DFT results

1. CdBiSb (space group P1): r2SCAN+rVV10 real permittivity ε′ at 633 nm -20, imaginary relative permittivity (2nk) at 633 nm 25